Computed values

formula  symmetry  system  functional  energy of formation [eV per atom]  experiment
BaBiSbSe₂  P3m1  -  r²SCAN  -1.05  -
IrSbTe₄  Pca2₁  -  r2SCAN+rVV10  -0.18  -
Ba₃Ti₂S₆  I4/mmm  -  HSE06  -1.98  -
Li23PdTe12  P-4m2  -  r²SCAN  -1.13  -
ReBO4  I41/amd  -  HSE06  -1.64  -
InTiWN₂  P3m1  -  r²SCAN  -0.61  -
Zn₃HfS₅  Pmma  -  r2SCAN+rVV10  -1.19  -
BiZn₂RhO₅  P2₁/m  -  r2SCAN+rVV10  -1.26  -
Sr3Tc4O12  Im-3m  -  r²SCAN  -2.23  -
Sr₃MgGeP₄  C2  -  r²SCAN  -1.02  -
Rh₂Al₂Bi  P2₁/m  -  r2SCAN+rVV10  -0.89  -
MoS  R-3m  -  r2SCAN+rVV10  -0.51  -
Zr₂PtSb₄  Pm  -  r2SCAN+rVV10  -0.66  -
Hf₅C₂  I4₁/a  -  r²SCAN  -0.58  -
Mg₂Ni₅Mn₄Al₂Ge₅O₂₄  P1  -  r²SCAN  -2.01  -
Cs₂AgSb  Cmcm  -  r²SCAN  -0.51  -
Co₂BeSi  Fm3̄m  -  r²SCAN  -0.49  -
Br₂O₅  P2₁/c  -  r2SCAN+rVV10  0.32  -
TiIn₂C  Pmmn  -  r²SCAN  -0.48  -
Sr₅O₃  R3̄m  -  r²SCAN  -2.11  -
MgZnGa₂O₅  C2/m  NSP calculation  r2SCAN+U  -2.21  -
VMoF₈  C2/m  -  HSE06+D3  -2.72  -
GaC₃N₅  P1  -  r2SCAN+rVV10  -0.09  -
Si₃O₅NH  Cm  -  r2SCAN+rVV10  -2.46  -
Al2SnO5  P-1  -  r2SCAN+rVV10  -2.74  -
La₂SiN₂S₂  P2₁  -  r2SCAN+rVV10  -1.81  -
LiReO₄  P1  -  r²SCAN  -1.98  LiReO4 (phase not stated): formation enthalpy -1060.4 kJ/mol (298.15 K)
Cr₂TiCN₂  P3̄m1  -  r²SCAN  -0.89  -
Cd₃IrO₆  R3̄  -  r²SCAN  -1.05  -
La2ZnZrO6  P21/c  -  r2SCAN+rVV10  -3.37  -
ScTi₃Sb₄  P3̄m1  -  r2SCAN+rVV10  -0.71  -
Ni₂Pd₉CdTe₂  P4/mmm  -  r²SCAN  -0.21  -